crystal, symmetry, system, method, remark, result
an isolated pair of neutral Be and Au atoms, -, "lowest electronic state found, spin-unrestricted", scalar-relativistic r²SCAN, -, mean-square total spin ⟨S²⟩ at a distance of 1 Å 0.76; mean-square total spin ⟨S²⟩ at a distance of 1.1 Å 0.76; mean-square total spin ⟨S²⟩ at a distance of 1.2 Å 0.76; mean-square total spin ⟨S²⟩ at a distance of 1.3 Å 0.76; mean-square total spin ⟨S²⟩ at a distance of 1.4 Å 0.76; mean-square total spin ⟨S²⟩ at a distance of 1.5 Å 0.76
vacuum-separated ZrO2 (110) slab containing 6 cation planes and constructed from the tetragonal structure (space group P42/nmc), -, "top and bottom surfaces each with 2 H2O added per 26 Å², Miller indices of the 3.6 × 3.6 × 5.2 Å cell", HSE06 on r²SCAN+rVV10 geometries, this method missed its lab check; sensitive to the arrangement of H; the k-mesh can miss a band edge, ionization energy (IE) from the bulk VBM to the mean vacuum level of the two faces 6.81 eV
the gas-phase dissociative ionization e⁻ + RhCp(CO)(NCMe) → RhCp(NCMe) + CO⁺ + 2 e⁻, -, NCMe: acetonitrile, ωB97M-V//ωB97X-D3(BJ), not checked against measurements, thermochemical threshold at 0 K 16.18 eV
InGaZnO4, P2/m, "Al on Ga's site next to a vacancy of Zn, Ga and Zn ordered in rows, charge -1, spin 1/2, about C1 symmetry, nucleus: Zn with 4 O at 1.97 to 1.99 Å, 1.99 Å from the atom with the most spin", HSE06, this charge is never the stable one; the isotropic part lacks core polarization, ⁶⁷Zn Fermi contact parameter a -15.9 MHz; ⁶⁷Zn anisotropic hyperfine constant b (A∥ = a + 2b) -1.17 MHz
gas-phase reaction BH2(OiPr) → BH(OiPr) + H, -, -, ωB97M(2)//PBE0-D3(BJ), not checked against measurements, bond dissociation enthalpy at 298 K 435.7 kJ/mol
orthorhombic Ni2Si(100) slab, No. 62, "outer planes as cut: Ni/Si/Si/Ni at depths of 0.0/0.2/0.6/0.8 Å, axes: 5.0 × 3.7 × 7.0 Å", RPBE//rev-vdW-DF2, not checked against measurements, E_surf (at mid-range chemical potentials) 1.64 J/m²
the gas-phase dissociative ionization e⁻ + SiCpF3 → SiCpF2 + F⁺ + 2 e⁻, -, -, ωB97M-V//ωB97X-D3(BJ), not checked against measurements, thermochemical threshold at 0 K 24.42 eV
the aqueous cleavage of the Si-Si bond of Si(OH)3-SiH3 (a cluster model of silicon) by HF2⁻, -, "1 further explicit water, etchant at 1 mol/L, associative path", LC-ωPBE-D3(BJ)/SMD//B3LYP-D4, "this method missed its lab check; with so few waters the separated reactants lie too high, so the etchant seems too reactive", Gibbs free energy of activation ΔG‡ at 25 °C for the greatest climb from the reactants or any previously reached minimum 74.0 kJ/mol; log10 of the Eyring rate constant per bond (s⁻¹) at 25 °C and 1 M etchant -0.2
fluorinated bixbyite Y2O3(111) at a bridging F coverage of 3.1 nm⁻², -, "etch step HCl(g) → Cl (on 3 Y) + H (on 1 O) (HCl splitting its H-Cl bond, starting over Y and O), 1.94 nm² supercell", HSE06-D3(BJ)//r²SCAN+rVV10, -, "calculated initial thin-slab band gap including surface states 5.15 eV; highest occupied level of the slab relative to the vacuum level before reaction -6.79 eV; lowest unoccupied level of the slab relative to the vacuum level before reaction -1.63 eV; calculated Eg of the thin slab with adsorbed products, surface states included 5.20 eV"
rutile TiO2 supercell (8 formula units) containing 1 oxygen vacancy and 2 Al substituting for Ti, -, "lowest-energy configuration found, (110) film coherently strained to IrO2, space group Cm, ideal rutile axes with a ≤ b, single domain at 0 K and constant strain", r²SCAN+rVV10 with PBEsol's Born charges and ε∞, "this method missed its lab check; the cell is polar, so this may be a frozen ferroelectric's response; undoped rutile TiO2 comes out much too soft", lowest principal static dielectric constant 27.8; median eigenvalue of the static permittivity tensor εs 37.7; static dielectric constant εs (largest principal component) 41.6
the reaction TiH(NH2)* → Ti(NH2)* + H* on N/Ti-terminated TiN(100), -, -, RPBE//rev-vdW-DF2, this method puts whole depositions too far uphill, "reaction energy E_rxn, non-interacting separate adsorbates 1.31 eV"
"cleavage of iodine from surface-bound MoOI, with MoO and I both staying adsorbed, on Mo3Si(110) terminated by silicon", -, -, harmonic transition-state theory on RPBE//rev-vdW-DF2, -, "log10 k_fwd (s⁻¹) at 200 °C 7.5; log10 k_fwd (s⁻¹) at 300 °C 8.4; log10 k_fwd (s⁻¹) at 400 °C 9.0; log10 of the reverse rate constant in s⁻¹ at 300 °C, per site at unit coverages 11.9"
isolated system of one neutral carbon atom and one neutral neon atom, -, "lowest state found, E(AB) − E(A) − E(B)", scalar-relativistic Hartree-Fock, not checked against measurements, interaction energy at a separation of 2.2 Å 0.209 eV; interaction energy at a separation of 2.4 Å 0.100 eV
"w-AlN(0001) capacitor (Pt(111) electrodes, shorted, V = 0)", -, "single-domain film of 6 cation layers, abrupt interfaces, fcc-Pt coherently strained to the film", TASK on r²SCAN+rVV10 geometries, not checked against measurements; the film is so thin that its interfaces distort its middle; an electrode reconstructed, out-of-plane electric field in the film (negative when opposite to the polarization) 0.3 MV/cm
amorphous HfO2, -, "reaction Hf-O + HF → Hf-F + H-O of one molecule with one Hf-O bond, at one 2.17 Å bond picked as typical, with the attacked Hf bonded to 7 O, and the leaving O to 4 Hf at angles of 101°, 106° and 130° to the bond, in the product", r²SCAN+rVV10, a learned potential made the glass; other bonds change too; the molecule splits at another bond first; the attacked bond doesn't fully break, Bader atomic charge Q of the attacked hafnium centre 2.70 e; AIM charge on the departing oxygen atom -1.32 e; Bader charge on the F atom of the molecule -0.76 e; atoms-in-molecules (AIM) net charge of the transferred hydrogen 0.64 e
an O vacancy with added 2 Cl near the interface of amorphous SiO2 on amorphous InGaZnO4 (model 2), -, 1.2 Å into the amorphous InGaZnO4 from interface 1, HSE06, one site in one model, "net spin polarization N↑ − N↓ in charge state +1 1 Bohr magnetons; largest atomic Hirshfeld spin population, on O, charge state +1 0.58 Bohr magnetons"
initially bare (110)-oriented rutile TiO2 after replacement of 2.6 × 10¹⁴ O atoms/cm² with 2 Cl per atom removed, -, "reaction O(surface) + Cl2(g) → 2 Cl(surface) + 1/2 O2(g), surface unit cell of 1.15 nm²", HSE06//r²SCAN+rVV10, "not checked against measurements; a rebuilt layer, which a real surface needn't reach; sensitive to the slab's thickness", "integral reaction energy at this coverage, averaged from zero coverage -0.08 eV"
gas-phase reaction Ti(CH3CH(CH3)O)4 → Ti(CH3CH(CH2)O)(CH3CH(CH3)O)2 + CH3CH(CH3)OH, -, -, ωB97M(2)//PBE0-D3(BJ), not checked against measurements, molar reaction enthalpy at 298 K 218.4 kJ/mol
hydrogen-terminated 4H-SiC(0001) surface with one H bonded to each topmost Si, -, "tetrakis(dimethylamido)hafnium adsorbed, 0.98 nm² surface unit cell", r²SCAN+rVV10, not checked against measurements; on the hexagonally stacked one of this polytype's two terraces, "adsorption energy of the intact molecule, negative when bound -0.59 eV"
the gas-phase reaction B(OEt)3 + NH3 → B(NH2)(OEt)2 + EtOH, -, -, transition-state theory on r²SCAN-D4//PBE0-D3(BJ), not checked against measurements; the barrier from the reactants' complex may be much higher, log10 of the pseudo-first-order rate constant in s⁻¹ at 100 Pa of co-reactant and 200 °C -8.3; log10 of the pseudo-first-order rate constant in s⁻¹ at 100 Pa of co-reactant and 300 °C -6.4; log10 of the pseudo-first-order rate constant in s⁻¹ at 100 Pa of co-reactant and 400 °C -5.1
bare Mo(110), -, "dicarbonyl(methylcyclopentadienyl)(nitrosyl)molybdenum adsorbed, 1.12 nm² cell", optB88-vdW//r²SCAN+rVV10, not checked against measurements; the adsorbed molecule has a nearly broken bond, "adsorption energy of the intact molecule, negative when bound -5.97 eV"
Al_Hf + V_O complex at the (100)-plane 180° domain wall in Pca2₁ orthorhombic HfO2, -, "with the tetragonal pattern reversed and the polar layers in register, charge +1, defect at (0, 0, 0) and (0.25, -0.25, 0.25) of the non-polar parent's cell, 3-fold O site, one defect per 51 Å² of wall, wall moving with oxygen crossing the cation plane", r²SCAN+rVV10, not checked against measurements, pristine-wall migration barrier for the same area of wall 0.097 eV
a-In–Ga–Zn–O with cation ratio In:Ga:Zn = 2:2:1, -, "In atom (bonded to 5 O; 2.87 Å from the defect) at interstitial H (charge +1; as a hydroxyl; nearest metals Zn at 2.5 Å, Zn at 2.6 Å, Ga at 2.7 Å, In at 2.7 Å and In at 2.9 Å)", LAK on r²SCAN geometries, "such values missed their lab check, which had only other elements; a learned potential made the glass", C_Q (e²qQ/h) of ¹¹⁵In 185 MHz
product complex for the gas-phase ligand-exchange reaction NbBr5 + AlH3 → NbHBr4 + AlH2Br, -, spin-zero state, ωB97X-D3(BJ), -, Mayer bond order of the extra bromine–aluminum bond connecting the two reactant fragments 0.70; net Hirshfeld charge on the first reactant moiety 0.01 e